When monoclinic Cs2AgAuI4 [Cm] is calculated with r2SCAN+rVV10, the mean atomic volume is 42.1 Å³/atom. We ran r²SCAN on LaAgPb [F-43m] and found that its ΔH_f is -0.58 eV atom⁻¹. We ran r2SCAN+rVV10 on tetragonal CsCd4As3 [P4/mmm] and found that its ΔH_f is -0.36 eV atom⁻¹. We ran r²SCAN on trigonal Na3ScBr6 [P-31c] and found that its theoretical band gap E_g is 3.81 eV. We ran r2SCAN, averaged at 300 K on Ag2SeO4 [P31m] and found that its direction-averaged hole mass is 1.44 m0. When tetragonal Pt5GaAs [P4/mmm] is calculated with a learned potential, harmonic, on a structure that the potential relaxed and DFT didn't, the frequency of the softest zone-centre optic mode with a machine-learning interatomic potential (negative when imaginary) is 69 cm⁻¹, the maximum phonon frequency at Γ from a machine-learned interatomic potential (no NAC) is 253 cm⁻¹, the lowest phonon frequency at cell-doubling wavevectors from a machine-learning potential (negative if imaginary) is -36 cm⁻¹, the most negative phonon frequency (MLIP, 0 if no imaginary modes) is -36 cm⁻¹ and the upper limit of the phonon spectrum predicted by an ML potential is 265 cm⁻¹. When HgBr2 [R-3m] is calculated with r2SCAN+D4, the smallest energy separation to the next band among states near the valence band maximum is 0.00 eV, the lowest hole effective mass in any crystal direction is 1.12 m0, the hole effective mass in the heaviest direction is 1.87 m0, the splitting between the top two valence bands at the VBM is 0.00 eV and the mean conduction-band effective mass parallel to the layers is 0.30 m0. When tetragonal YRu2As2 [I4/mmm] is calculated with r²SCAN, the mean atomic volume is 17.5 Å³/atom. We ran r2SCAN+U on Tl2MnVI6 [R-3] and found that its smallest energy separation to the next band among states near the valence band maximum is 0.00 eV, its lowest hole effective mass in any crystal direction is 4.14 m0, its hole effective mass in the heaviest direction is 5.01 m0 and its splitting between the top two valence bands at the VBM is 0.21 eV. We ran optB86b-vdW on orthorhombic MoI2F6 [Fmmm] and found that its mean atomic volume is 23.6 Å³/atom. When orthorhombic Th3CTe [Cmcm] is calculated with r²SCAN, the ΔH_f is -0.72 eV atom⁻¹. When tetragonal LuNi2Ge2 [I4/mmm] is calculated with r²SCAN, the highest zone-centre vibrational wavenumber excluding the longitudinal-optical (LO) shift is 269 cm⁻¹, the lowest optical phonon frequency is 77 cm⁻¹ and the Lu vibrational wavenumber (in phase with its own images) is 86 cm⁻¹.